{"formula": "KTlAu2I4", "sg": "I422", "xc": "r2SCAN+rVV10", "D_calc [g cm⁻³]": 6.44, "decomposition energy (negative if stable) [meV per atom]": 52, "cohesive energy (E_coh) [eV/atom]": 2.67}